Task: estimate the G₀W₀@r2SCAN (with r2SCAN's spin-orbit coupling added) result for CdMg₂Te₃ (Cc, No. 9).
Answer: calculated least direct gap by G0W0 with spin-orbit coupling 3.03 eV and calculated excess of the least direct gap over the band gap by G0W0 with spin-orbit coupling 0.00 eV

Q: What does DFT-HSE06 give for SnZnMgO₄ (Imma, No. 74)?
A: The calculated least direct gap is 3.98 eV, the calculated band gap with spin-orbit coupling is 3.98 eV, the density is 5.63 g/cm³ and the energy above competing phases is -10 meV/atom.